Calculated properties

formula; space group; system; functional; remark; result
Ni9 Sb2 Ti1; P4/mmm, tetragonal; neutral antisite Ti on the Ni sublattice (site 4 of 4), 48-atom cell, from the pure elements; HSE06 hybrid DFT; doubtful: it includes the strain energy of another functional's geometry; formation energy 0.22 eV
Hf1 Ni1 Pd1; I4mm, tetragonal; -; HSE06 hybrid DFT; doubtful: it includes the strain energy of another functional's geometry; formation energy -0.69 eV per atom
Cd1 Mg1 S1 Se3 Zn2; Cm, monoclinic; -; DFT (PBEsol); -; formation energy -0.79 eV per atom
B5P2AsSb2; P1; -; HLE16; -; hole mass (harmonic mean over directions) 0.335 m_e
S1 Se1 Zr1; Pnma, orthorhombic; (010) slab, 3.8 Å film; TASK; -; ionization potential 6.45 eV
MgRuCoGe; F-43m; (110) surface, 14.6 Å film; SevenNet-l3i5 (machine-learned potential); -; surface energy 1.40 J/m²
Cd4 Mg2 Se3 Te3; Cm, monoclinic; substitutional In on the Mg site (next to 3 Se and 1 Te), 1 in 6; PET-OMat-S+D3(BJ) (machine-learned potential); -; substitution energy 1.77 eV
Bi1 In1 Mg1; F-43m, cubic; -; PET-OMAD-S (machine-learned potential); without LO-TO splitting; highest zone-center phonon frequency 193 cm⁻¹
Au7 Cu1 Pd2 Sn6; Pm, monoclinic; substitutional Ag on the Au site (site 5 of 7), 14.3% Ag; HSE06 hybrid DFT; doubtful: the cells may differ in a second way, such as a distortion that only some of them made, so their differences needn't come from the stated change; density of states within about 0.4 eV of the Fermi level 0.297 states/eV per atom
V7 W6; R-3m, rhombohedral; (10-11) slab, 8.4 Å film; HSE06 hybrid DFT; -; density of states within about 0.2 eV of the Fermi level 0.712 states/eV per atom
Al3 Ir1 Rh2; P4/mmm, tetragonal; -; HSE06 hybrid DFT; -; density of states within about 0.4 eV of the Fermi level 0.203 states/eV per atom
Ag1 In1 La1 Mg1; F-43m, cubic; -; PET-MAD-S 1.6 (machine-learned potential); -; volume 24.9 Å³ per atom
Cr1 O6 Pd2; C2/m, monoclinic; freestanding sheet, 1 layer; r²SCAN+rVV10; -; formation energy -0.90 eV per atom
O4 Ta1 Zr1; P2_1/c, monoclinic; -; r2SCAN meta-GGA; -; "lattice constant a 5.774 Å; lattice constant b 4.838 Å; lattice constant c 5.801 Å; density 7.546 g/cm³; mean distance to the nearest neighbour 2.029 Å; β of the conventional cell 114.1 °"
La4 P1 S3; I4/mmm, tetragonal; -; HSE06 hybrid DFT; -; calculated band gap 0.00 eV
As4 Ti4 Zr3; Immm, orthorhombic; -; r2SCAN meta-GGA; -; "lattice constant a 3.601 Å; lattice constant b 7.704 Å; lattice constant c 14.12 Å"